First-principles data

BaBiMgF$_{7}$ (space group P2$_{1}$/c) | r2SCAN | hole effective mass along [010] 4.2 mₑ | m$_{h}$* (16° from c) 4.6 mₑ | m* of holes at 16° from the normal to (100) 13 mₑ
Cs2NpBr8 (space group C2/m) | r2SCAN+rVV10 | m$_{h}$* (3° from a) 2.5 mₑ | hole effective mass along [010] 17 mₑ | valence-band hole effective mass at an angle of 3° to the reciprocal axis c* 43 mₑ
Mn$_{3}$GeI$_{8}$ (space group R$\bar{3}$m) | r2SCAN+U+rVV10 | ab-plane hole mass 1.4 mₑ | m$_{h}$* (∥ c) 4.4 mₑ
GdFeO4 (space group I4_1/amd) | r2SCAN+U | ab-plane hole mass 2.2 mₑ | m$_{h}$* (∥ c) 0.60 mₑ